## V_O with added H near the a-HfO₂/a-SiO₂ interface, 0.8 Å from interface 1 on the amorphous SiO₂ side
HSE06 results
remark: one site in one model; includes a wider rearrangement of the stack; this method missed its lab check
thermodynamic charge-state transition energy (+1/-1) measured from the valence band top of amorphous HfO₂: 3.58 eV

## an O vacancy near the interface of amorphous HfO2 on amorphous Al2O3, 1.9 Å into the amorphous Al2O3 from interface 1
HSE06 results
remark: one site in one model; a metastable level; this method missed its lab check
thermodynamic charge-state transition energy (+1/0) measured from the valence band top of amorphous HfO₂: 3.45 eV